Calculated properties

At the PET-MAD-S 1.6 (machine-learned potential) level, AlZr (P-6m2) shows an atomic volume of 19.2 Å³/atom.